Relaxed structures from a DFT study of interstitial Ti at the 90° Shockley partial in Si (Fd-3m)

They can include metastable forms and reference structures, such as a clean host or a free molecule. Learned potentials proposed many of the starting structures, and made any amorphous part.

The defect in the dipole's cell (Si576Ti, charge +2), relaxed in r2SCAN:
577
Lattice="18.8433 -18.9121 -0.0004 21.0148 18.9121 -0.0003 0 0 15.3992" pbc="T T T"
Si 16.466 -12.98 0.04
Si 23.085 -12.993 0.043
Si 18.681 -12.197 0.037
Si 25.258 -12.16 0.036
Si 11.931 -9.843 0.029
Si 9.704 -5.786 0.045
Si 30.802 3.372 0.018
Si 30.729 5.799 0.048
Si 32.964 6.667 0.038
Si 26.257 9.053 0.004
Si 28.493 9.859 0.03
Si 15.159 12.186 0.03
Si 21.752 12.211 0.036
Si 17.337 13.004 0.037
Si 23.968 12.996 0.047
Si 21.013 -16.153 0.097
Si 16.587 -15.338 0.077
Si 7.474 -6.654 0.05
Si 9.693 -3.37 0.067
Si 5.066 -2.75 0.106
Si 31.713 -2.751 0.103
Si 35.394 2.765 0.062
Si 8.649 2.896 0.127
Si 4.346 3.567 0.099
Si 17.242 15.357 0.08
Si 23.871 15.356 0.088
Si 19.422 16.16 0.092
Si 37.968 -0.395 0.179
Si 2.485 0.402 0.187
Si 35.716 0.414 0.202
Si 4.741 -0.394 0.258
Si 31.333 -0.396 0.335
Si 9.09 0.618 0.532
Si 11.36 0.629 1.424
Si 28.834 -0.829 1.651
Si 15.74 -0.394 1.691
Si 24.633 0.4 1.708
Ti 29.894 1.266 1.73
Si 26.351 -3.649 1.827
Si 13.145 -3.471 1.823
Si 19.886 -3.543 1.83
Si 28.584 -3.094 1.838
Si 15.444 -2.74 1.819
Si 22.121 -2.742 1.824
Si 22.379 -0.392 1.761
Si 18 0.399 1.756
Si 18.282 2.748 1.816
Si 24.949 2.736 1.827
Si 11.777 2.911 1.783
Si 27.256 3.471 1.84
Si 13.991 3.598 1.802
Si 20.519 3.553 1.83
Si 14.053 5.936 1.842
Si 21.936 -9.855 1.919
Si 15.296 -9.83 1.927
Si 28.518 -9.798 1.866
Si 17.529 -9.052 1.916
Si 24.131 -9.059 1.91
Si 30.732 -6.786 1.863
Si 17.553 -6.69 1.876
Si 24.134 -6.722 1.873
Si 26.337 -5.976 1.855
Si 13.083 -5.852 1.878
Si 19.785 -5.902 1.869
Si 32.894 -5.938 1.943
Si 20.627 5.912 1.868
Si 27.345 5.863 1.887
Si 16.255 6.712 1.864
Si 22.86 6.702 1.879
Si 9.686 6.798 1.86
Si 16.275 9.059 1.903
Si 22.895 9.065 1.917
Si 11.902 9.808 1.865
Si 25.128 9.845 1.93
Si 18.473 9.858 1.914
Si 17.705 -16.142 2.016
Si 19.901 -15.35 2.014
Si 13.104 -12.991 1.974
Si 19.787 -12.997 1.968
Si 15.337 -12.199 1.963
Si 21.984 -12.206 1.962
Si 10.815 -9.023 1.955
Si 10.825 -6.617 1.958
Si 6.317 -5.887 1.98
Si 32.817 -3.589 1.99
Si 6.244 -3.515 2.018
Si 34.973 -2.759 2.008
Si 8.464 -2.649 2.028
Si 32.06 2.75 2.046
Si 5.442 2.766 2.035
Si 34.29 3.557 1.998
Si 7.57 3.659 2.04
Si 7.509 5.99 1.968
Si 29.596 6.634 1.953
Si 29.611 9.041 1.955
Si 18.437 12.212 1.955
Si 25.106 12.216 1.966
Si 20.637 13.002 1.966
Si 20.534 15.357 2.01
Si 22.732 16.149 2.02
Si 1.418 -0.403 2.106
Si 34.631 -0.41 2.135
Si 39.026 0.412 2.098
Si 5.807 0.42 2.207
Si 8.087 -0.312 2.391
Si 32.338 0.355 2.357
Si 12.373 -0.303 3.418
Si 25.606 -0.416 3.644
Si 27.853 0.289 3.572
Si 14.666 0.408 3.591
Si 25.384 -2.768 3.748
Si 12.022 -2.645 3.74
Si 19.069 -0.399 3.69
Si 21.322 0.41 3.699
Si 14.997 2.751 3.719
Si 17.218 3.545 3.744
Si 10.776 3.758 3.734
Si 18.635 -9.843 3.848
Si 25.22 -9.834 3.841
Si 20.849 -9.055 3.839
Si 27.417 -9.063 3.797
Si 14.168 -9.049 3.848
Si 14.192 -6.667 3.808
Si 20.868 -6.697 3.801
Si 27.412 -6.745 3.785
Si 29.638 -6.091 3.792
Si 16.447 -5.902 3.796
Si 23.081 -5.902 3.794
Si 29.65 -3.792 3.795
Si 16.543 -3.539 3.751
Si 23.166 -3.546 3.759
Si 18.804 -2.751 3.752
Si 28.348 2.628 3.777
Si 21.601 2.759 3.753
Si 23.864 3.551 3.762
Si 17.32 5.903 3.784
Si 23.966 5.912 3.799
Si 10.78 6.064 3.773
Si 12.999 6.741 3.772
Si 19.535 6.703 3.797
Si 26.221 6.672 3.816
Si 13 9.062 3.792
Si 19.567 9.062 3.834
Si 26.256 9.056 3.849
Si 15.188 9.858 3.826
Si 21.783 9.851 3.847
Si 21.012 -16.155 3.948
Si 16.577 -15.343 3.936
Si 16.461 -12.985 3.896
Si 23.083 -12.997 3.894
Si 18.677 -12.202 3.888
Si 25.256 -12.166 3.888
Si 11.926 -9.848 3.879
Si 7.474 -6.655 3.899
Si 9.704 -5.787 3.895
Si 9.694 -3.371 3.916
Si 31.75 -2.845 3.939
Si 30.734 3.383 3.919
Si 4.345 3.564 3.949
Si 30.706 5.81 3.888
Si 32.951 6.661 3.898
Si 28.493 9.857 3.881
Si 15.151 12.2 3.866
Si 21.752 12.211 3.886
Si 17.332 13.009 3.881
Si 23.968 12.995 3.896
Si 17.231 15.362 3.934
Si 23.871 15.355 3.938
Si 19.413 16.161 3.937
Si 5.066 -2.751 3.956
Si 37.933 -0.397 4.012
Si 2.484 0.4 4.037
Si 35.382 2.761 3.962
Si 8.65 2.896 3.977
Si 4.741 -0.395 4.108
Si 35.663 0.404 4.071
Si 31.247 -0.567 4.338
Si 9.094 0.618 4.381
Si 29.005 -0.63 5.336
Si 11.362 0.63 5.274
Si 15.739 -0.394 5.543
Si 22.368 -0.391 5.633
Si 17.999 0.4 5.61
Si 24.614 0.407 5.602
Si 11.778 2.911 5.633
Si 28.518 -9.804 5.719
Si 30.737 -6.804 5.725
Si 17.551 -6.692 5.727
Si 24.151 -6.703 5.723
Si 13.083 -5.852 5.728
Si 19.782 -5.904 5.721
Si 26.357 -5.939 5.704
Si 26.409 -3.603 5.674
Si 13.145 -3.471 5.673
Si 19.882 -3.545 5.685
Si 28.624 -2.919 5.669
Si 15.444 -2.739 5.67
Si 22.114 -2.742 5.682
Si 18.282 2.749 5.667
Si 24.96 2.747 5.68
Si 27.262 3.499 5.72
Si 13.993 3.599 5.652
Si 20.519 3.554 5.682
Si 14.053 5.938 5.692
Si 20.627 5.912 5.718
Si 27.337 5.876 5.741
Si 16.255 6.715 5.711
Si 22.86 6.702 5.731
Si 9.687 6.793 5.711
Si 16.273 9.063 5.747
Si 11.904 9.795 5.721
Si 13.095 -13.01 5.828
Si 19.788 -12.995 5.819
Si 15.323 -12.205 5.813
Si 21.986 -12.202 5.812
Si 15.293 -9.835 5.778
Si 21.942 -9.849 5.769
Si 17.524 -9.054 5.767
Si 10.815 -9.022 5.807
Si 24.138 -9.046 5.76
Si 10.826 -6.617 5.808
Si 32.9 -5.957 5.799
Si 6.317 -5.888 5.83
Si 7.508 5.988 5.819
Si 29.595 6.633 5.815
Si 29.611 9.039 5.806
Si 22.896 9.064 5.767
Si 25.128 9.843 5.781
Si 18.472 9.859 5.762
Si 18.434 12.214 5.802
Si 25.106 12.215 5.815
Si 20.634 13.003 5.814
Si 17.704 -16.144 5.868
Si 19.901 -15.35 5.864
Si 32.838 -3.617 5.863
Si 6.245 -3.516 5.867
Si 34.98 -2.758 5.87
Si 8.465 -2.65 5.877
Si 1.404 -0.405 5.948
Si 39.004 0.407 5.938
Si 31.97 2.654 5.875
Si 5.442 2.765 5.884
Si 34.187 3.534 5.859
Si 7.57 3.657 5.889
Si 20.529 15.359 5.857
Si 22.729 16.148 5.868
Si 34.6 -0.415 6.021
Si 5.811 0.419 6.054
Si 8.09 -0.312 6.239
Si 32.314 0.318 6.204
Si 12.374 -0.303 7.269
Si 28.029 0.314 7.331
Si 14.668 0.408 7.444
Si 19.065 -0.397 7.548
Si 25.736 -0.405 7.471
Si 27.419 -9.057 7.645
Si 20.876 -6.693 7.65
Si 27.418 -6.738 7.631
Si 29.636 -6.063 7.632
Si 16.448 -5.9 7.647
Si 23.09 -5.892 7.643
Si 29.646 -3.759 7.608
Si 16.543 -3.537 7.603
Si 23.188 -3.537 7.606
Si 18.801 -2.749 7.605
Si 25.409 -2.747 7.589
Si 12.023 -2.644 7.59
Si 21.315 0.412 7.562
Si 28.406 2.652 7.613
Si 14.998 2.752 7.57
Si 21.604 2.761 7.605
Si 17.219 3.548 7.596
Si 23.867 3.553 7.614
Si 10.775 3.756 7.584
Si 17.319 5.907 7.634
Si 10.78 6.061 7.625
Si 12.999 6.738 7.625
Si 19.536 6.703 7.647
Si 13.002 9.057 7.648
Si 16.46 -12.986 7.742
Si 23.085 -12.995 7.743
Si 18.675 -12.201 7.736
Si 25.257 -12.163 7.737
Si 11.931 -9.842 7.73
Si 18.637 -9.841 7.696
Si 25.223 -9.83 7.689
Si 20.851 -9.05 7.688
Si 14.169 -9.044 7.698
Si 7.474 -6.654 7.749
Si 14.194 -6.664 7.658
Si 9.704 -5.786 7.745
Si 30.724 5.803 7.745
Si 23.967 5.914 7.653
Si 26.22 6.678 7.672
Si 32.953 6.672 7.747
Si 19.567 9.061 7.683
Si 26.255 9.059 7.704
Si 15.192 9.849 7.678
Si 21.783 9.85 7.697
Si 28.493 9.859 7.732
Si 15.159 12.186 7.721
Si 21.751 12.21 7.734
Si 17.337 13.004 7.735
Si 23.968 12.992 7.746
Si 21.015 -16.154 7.795
Si 16.563 -15.345 7.78
Si 9.694 -3.37 7.766
Si 31.768 -2.882 7.816
Si 5.066 -2.752 7.804
Si 35.366 2.76 7.792
Si 8.65 2.895 7.827
Si 30.732 3.389 7.759
Si 4.346 3.566 7.798
Si 17.24 15.355 7.786
Si 23.87 15.353 7.786
Si 19.416 16.161 7.79
Si 37.94 -0.394 7.87
Si 2.487 0.401 7.875
Si 35.678 0.403 7.921
Si 4.742 -0.396 7.95
Si 31.321 -0.608 8.214
Si 9.091 0.617 8.232
Si 11.359 0.629 9.124
Si 29.07 -0.626 9.165
Si 15.74 -0.393 9.397
Si 24.677 0.402 9.422
Si 26.363 -5.93 9.55
Si 26.425 -3.593 9.515
Si 13.145 -3.47 9.524
Si 19.891 -3.54 9.532
Si 28.639 -2.906 9.502
Si 15.444 -2.738 9.521
Si 22.127 -2.736 9.526
Si 22.412 -0.388 9.469
Si 18.001 0.401 9.466
Si 24.975 2.747 9.529
Si 18.285 2.75 9.519
Si 11.777 2.91 9.484
Si 27.273 3.485 9.539
Si 13.992 3.597 9.503
Si 20.524 3.554 9.535
Si 14.053 5.936 9.545
Si 15.297 -9.832 9.626
Si 21.946 -9.845 9.617
Si 28.518 -9.8 9.568
Si 17.528 -9.051 9.616
Si 24.141 -9.041 9.609
Si 30.735 -6.788 9.567
Si 17.556 -6.689 9.576
Si 24.158 -6.698 9.571
Si 13.083 -5.85 9.578
Si 19.788 -5.899 9.569
Si 20.628 5.912 9.57
Si 27.344 5.863 9.588
Si 16.254 6.717 9.564
Si 22.862 6.7 9.583
Si 9.686 6.796 9.561
Si 16.273 9.064 9.604
Si 22.896 9.063 9.619
Si 11.901 9.808 9.569
Si 25.129 9.841 9.635
Si 18.474 9.856 9.613
Si 17.708 -16.14 9.708
Si 19.903 -15.347 9.71
Si 13.101 -13.007 9.672
Si 19.792 -12.992 9.666
Si 15.327 -12.202 9.661
Si 21.988 -12.198 9.661
Si 10.815 -9.019 9.655
Si 10.826 -6.615 9.658
Si 32.912 -5.976 9.658
Si 6.317 -5.89 9.681
Si 32.859 -3.646 9.723
Si 6.243 -3.516 9.717
Si 34.989 -2.757 9.721
Si 8.463 -2.65 9.727
Si 31.978 2.663 9.706
Si 5.442 2.766 9.733
Si 34.194 3.535 9.701
Si 7.57 3.658 9.739
Si 7.508 5.989 9.668
Si 29.599 6.637 9.656
Si 29.612 9.04 9.656
Si 18.438 12.208 9.653
Si 25.106 12.214 9.668
Si 20.637 13.001 9.664
Si 20.534 15.356 9.707
Si 22.732 16.148 9.717
Si 1.425 -0.403 9.791
Si 39.041 0.414 9.773
Si 34.629 -0.41 9.876
Si 5.804 0.418 9.903
Si 8.085 -0.313 10.09
Si 32.35 0.328 10.062
Si 12.37 -0.304 11.119
Si 28.067 0.303 11.168
Si 25.768 -0.403 11.317
Si 14.662 0.408 11.293
Si 29.653 -3.744 11.447
Si 25.416 -2.743 11.428
Si 12.021 -2.645 11.44
Si 19.087 -0.397 11.395
Si 21.35 0.408 11.405
Si 28.43 2.644 11.439
Si 14.997 2.751 11.42
Si 17.217 3.548 11.444
Si 10.774 3.758 11.434
Si 18.641 -9.837 11.545
Si 25.224 -9.826 11.538
Si 27.421 -9.051 11.494
Si 14.173 -9.041 11.546
Si 20.855 -9.047 11.537
Si 14.197 -6.661 11.506
Si 20.881 -6.689 11.498
Si 27.422 -6.731 11.477
Si 29.64 -6.05 11.48
Si 16.451 -5.898 11.495
Si 23.095 -5.888 11.49
Si 16.547 -3.535 11.451
Si 23.194 -3.532 11.451
Si 18.809 -2.747 11.452
Si 21.613 2.758 11.458
Si 23.878 3.544 11.461
Si 17.319 5.906 11.484
Si 23.972 5.907 11.504
Si 10.78 6.063 11.474
Si 12.998 6.742 11.473
Si 19.535 6.704 11.498
Si 26.228 6.664 11.519
Si 13 9.063 11.494
Si 19.567 9.062 11.535
Si 15.191 9.852 11.538
Si 21.783 9.852 11.547
Si 21.014 -16.153 11.643
Si 16.579 -15.337 11.626
Si 16.469 -12.98 11.589
Si 23.085 -12.993 11.592
Si 18.682 -12.195 11.585
Si 25.257 -12.16 11.586
Si 11.934 -9.839 11.577
Si 7.474 -6.657 11.601
Si 9.703 -5.787 11.595
Si 9.692 -3.371 11.616
Si 35.388 2.77 11.627
Si 30.75 3.399 11.59
Si 4.346 3.567 11.647
Si 30.731 5.808 11.586
Si 32.96 6.677 11.59
Si 26.258 9.05 11.558
Si 28.495 9.855 11.583
Si 15.159 12.19 11.588
Si 21.751 12.211 11.585
Si 17.341 12.999 11.584
Si 23.967 12.995 11.597
Si 17.245 15.348 11.632
Si 23.87 15.355 11.637
Si 19.422 16.16 11.638
Si 31.781 -2.877 11.659
Si 5.066 -2.751 11.655
Si 37.99 -0.391 11.701
Si 2.483 0.401 11.732
Si 35.758 0.421 11.732
Si 8.649 2.896 11.676
Si 4.74 -0.395 11.805
Si 31.372 -0.598 12.069
Si 9.089 0.618 12.081
Si 29.113 -0.624 13.02
Si 11.357 0.629 12.974
Si 15.739 -0.394 13.24
Si 28.633 -2.898 13.343
Si 22.431 -0.392 13.328
Si 17.999 0.4 13.304
Si 24.712 0.39 13.278
Si 11.776 2.91 13.333
Si 28.519 -9.798 13.416
Si 30.737 -6.783 13.413
Si 17.558 -6.686 13.425
Si 24.158 -6.696 13.419
Si 13.083 -5.852 13.427
Si 19.79 -5.898 13.418
Si 26.364 -5.928 13.397
Si 26.421 -3.589 13.358
Si 13.144 -3.471 13.373
Si 19.894 -3.539 13.381
Si 15.444 -2.739 13.369
Si 22.132 -2.738 13.374
Si 18.282 2.75 13.366
Si 24.978 2.735 13.386
Si 27.282 3.469 13.354
Si 13.99 3.598 13.352
Si 20.519 3.554 13.38
Si 14.052 5.937 13.393
Si 20.627 5.912 13.418
Si 27.353 5.855 13.446
Si 16.255 6.712 13.415
Si 22.861 6.701 13.429
Si 9.687 6.798 13.41
Si 11.902 9.811 13.417
Si 13.114 -12.992 13.515
Si 19.792 -12.992 13.516
Si 15.338 -12.192 13.508
Si 21.989 -12.198 13.511
Si 15.301 -9.825 13.474
Si 21.946 -9.844 13.467
Si 10.817 -9.022 13.504
Si 17.532 -9.047 13.465
Si 24.142 -9.04 13.458
Si 10.826 -6.617 13.508
Si 6.316 -5.887 13.53
Si 32.904 -5.946 13.521
Si 32.024 2.673 13.511
Si 34.223 3.558 13.536
Si 7.509 5.99 13.517
Si 29.607 6.626 13.504
Si 29.614 9.035 13.51
Si 16.276 9.058 13.454
Si 22.896 9.064 13.468
Si 25.129 9.842 13.482
Si 18.474 9.857 13.465
Si 18.439 12.211 13.506
Si 25.106 12.215 13.517
Si 20.637 13.003 13.516
Si 17.712 -16.14 13.557
Si 19.906 -15.347 13.561
Si 32.833 -3.603 13.598
Si 6.243 -3.515 13.568
Si 34.989 -2.764 13.561
Si 8.463 -2.649 13.577
Si 39.027 0.412 13.639
Si 5.441 2.767 13.584
Si 7.569 3.659 13.589
Si 20.535 15.358 13.558
Si 22.733 16.15 13.57
Si 1.418 -0.402 13.654
Si 34.732 -0.408 13.664
Si 5.806 0.42 13.755
Si 32.516 0.371 13.83
Si 8.085 -0.312 13.94
Si 12.372 -0.303 14.968
Si 28.13 0.268 15.046
Si 14.665 0.408 15.14
Si 19.071 -0.398 15.234
Si 25.779 -0.408 15.205
Si 21.325 0.409 15.238
Si 27.421 -9.05 15.343
Si 20.878 -6.69 15.348
Si 27.419 -6.728 15.326
Si 29.641 -6.05 15.328
Si 16.449 -5.901 15.344
Si 23.093 -5.892 15.34
Si 29.642 -3.74 15.282
Si 16.544 -3.538 15.3
Si 23.191 -3.534 15.304
Si 25.42 -2.752 15.283
Si 18.805 -2.75 15.299
Si 12.022 -2.645 15.289
Si 28.409 2.652 15.304
Si 14.997 2.751 15.268
Si 21.603 2.759 15.301
Si 17.217 3.546 15.294
Si 23.867 3.55 15.304
Si 10.774 3.758 15.284
Si 17.32 5.903 15.334
Si 23.967 5.911 15.35
Si 10.779 6.063 15.323
Si 12.998 6.741 15.322
Si 19.535 6.703 15.346
Si 13 9.062 15.342
Si 18.639 -9.838 15.395
Si 25.224 -9.827 15.387
Si 14.172 -9.046 15.396
Si 20.854 -9.049 15.387
Si 14.194 -6.664 15.356
Si 26.223 6.667 15.365
Si 19.567 9.061 15.385
Si 15.192 9.848 15.383
Si 21.783 9.851 15.396
